{"formula": "rhombohedral AgGaSTe", "sg": "R3m, No. 160", "xc": "DFT (PBEsol)", "volume [Å³ per atom]": 20.4}
{"formula": "Ba2SbI", "sg": "P4/mmm", "xc": "PET-OMAD-S (machine-learned potential)", "volume [Å³ per atom]": 42.5}